DFT results

| Crystal | Symmetry | System | Method | Remark | Result |
|---|---|---|---|---|---|
| orthorhombic MoTaS4 | Pmma | - | rVV10 | - | electronic density of states near the Fermi level (within about 0.4 eV) 0.506 states/eV per atom; Voigt–Reuss–Hill shear modulus 29.92 GPa; VRH-averaged elastic modulus E 76.03 GPa; ν_VRH 0.270 |
| famatinite Cu3SbS4 | - | Ta_Sb center, 1 out of 4 | DFT (r2SCAN) | - | electronic density of states near the Fermi level (within about 0.4 eV) 0.235 states/eV per atom |
| trigonal Sn2Ga3PtCa3 | P31m | - | r²SCAN+SOC | - | electronic density of states near the Fermi level (within about 0.4 eV) 0.337 states/eV per atom |
| hexagonal V2ScB6 | P6/mmm | Nb_V center, 1 out of 12 | DFT (r2SCAN) | - | electronic density of states near the Fermi level (within about 0.4 eV) 0.308 states/eV per atom |
| orthorhombic TaBa2As3 | Cmcm | neutral V_Ba center, 24-atom host supercell | hybrid DFT (HSE06) | - | electronic density of states near the Fermi level (within about 0.4 eV) 0.155 states/eV per atom |
| A15 RhCr3 | - | Ni_Cr center, 1 out of 24 | HISS | doubtful: the cells may differ in a second way, such as a distortion that only some of them made, so their differences needn't come from the stated change | electronic density of states near the Fermi level (within about 0.4 eV) 0.556 states/eV per atom |
| cubic Al4Cu9 | P-43m | - | DFT (LDA) | - | electronic density of states near the Fermi level (within about 0.4 eV) 0.175 states/eV per atom |
| triclinic Zn3Ag9La | P-1 | neutral Zn_Ag center (14-fold site), 26-atom host supercell | DFT-PBEsol | - | electronic density of states near the Fermi level (within about 0.4 eV) 0.407 states/eV per atom |
| tetragonal SnAgMn2Se4 | I-42m | neutral V_Sn center, 32-atom host supercell | DFT (LDA) | - | electronic density of states near the Fermi level (within about 0.4 eV) 0.165 states/eV per atom; net spin magnetisation per cell 0.000 μ_B; largest on-site spin moment 4.354 μ_B |
| monoclinic Zn5PtY2 | P2_1/m | Au_Zn center (9-fold site), 1 out of 20 | DFT (r2SCAN) | - | electronic density of states near the Fermi level (within about 0.4 eV) 0.469 states/eV per atom |
| ikunolite (Bi4S3) | - | neutral V_Bi center (6-fold site), 28-atom host supercell | rVV10 | - | electronic density of states near the Fermi level (within about 0.4 eV) 0.330 states/eV per atom |
| Si3CGe2 | Imm2 | neutral C interstitial, 30-atom cell | DFT-PBEsol | - | electronic density of states near the Fermi level (within about 0.4 eV) 0.131 states/eV per atom |
| rhombohedral Ru3LaBa4O12 | R-3m | Fe_Ru center (site 1 of 2), 1 out of 6 | DFT-PBEsol | not the ground state; doubtful | electronic density of states near the Fermi level (within about 0.4 eV) 0.445 states/eV per atom; spin polarization P close to the Fermi level -17.47 %; net spin magnetisation per cell 7.797 μ_B; largest on-site spin moment 1.100 μ_B |
| hexagonal SnFe3 | - | In_Fe center, 1 out of 18 | hybrid DFT (HSE06) | - | electronic density of states near the Fermi level (within about 0.4 eV) 0.315 states/eV per atom; spin polarization P close to the Fermi level -32.01 %; net spin magnetisation per cell 49.09 μ_B; largest on-site spin moment 3.118 μ_B |
| monoclinic Ir2Ca3Ge4 | C2/m | - | DFT (LDA) | - | electronic density of states near the Fermi level (within about 0.4 eV) 0.414 states/eV per atom |
| tetragonal Ru4Sc5ZrMg2 | I4/mmm | - | DFT-PBEsol | - | electronic density of states near the Fermi level (within about 0.4 eV) 0.513 states/eV per atom; mixing energy relative to MgSc3Ru2 and MgZr3Ru2 in the P4/mmm structure -31.86 meV atom⁻¹ |